Calculated properties

DFT-LDA predicts that wz-GaN:Ca,Si with 8.33% Ca and 8.33% Si as percentages of all cation sites ((0001) film at 0% biaxial strain, one quasi-random Ga40Ca4Si4N48 cell) (remark: not checked against measurements) has a static dielectric constant perpendicular to c at fixed strain of 10.28 and a static dielectric tensor component ε33 at fixed strain of 11.25. DFT-LDA gives wurtzite GaN doped with 33.3% Nd on the cation sites (stress-free, one quasi-random Ga32Nd16N48 cell) (remark: not checked against measurements) a static dielectric constant perpendicular to c at fixed strain of 13.89 and a static dielectric tensor component ε33 at fixed strain of 16.75. r²SCAN+rVV10 gives wurtzite GaN with Fe on 4.17% of the cation sites (stress-free, one quasi-random Ga46Fe2N48 cell) (remark: not checked against measurements) a static dielectric constant perpendicular to c at fixed strain of 9.79 and a static dielectric tensor component ε33 at fixed strain of 10.82. HSE06 hybrid DFT predicts that wurtzite ZnS doped with 33.3% Cd on the cation sites (stress-free, one quasi-random Zn32Cd16S48 cell) (remark: not checked against measurements) has a static dielectric constant perpendicular to c at fixed strain of 8.37, a static dielectric tensor component ε33 at fixed strain of 8.91, an ordinary component of the high-frequency dielectric tensor, E ⊥ c of 5.10 and an ε∞ (E ∥ c) of 5.19. DFT-LDA gives wurtzite Al0.67Sc0.33N with 8.33% of the anions replaced by As (stress-free, one quasi-random Al32Sc16N44As4 cell) a static dielectric constant perpendicular to c at fixed strain of 11.43 and a static dielectric tensor component ε33 at fixed strain of 14.88. DFT-LDA gives wurtzite GaN in which Ca replaces 18.8% of the cations and 6.25% of the N sites are left vacant for charge compensation (stress-free, one quasi-random Ga39Ca9N45 cell) (remark: not checked against measurements; the gap is narrow, which makes responses unsure) a static dielectric constant perpendicular to c at fixed strain of 11.71 and a static dielectric tensor component ε33 at fixed strain of 13.09.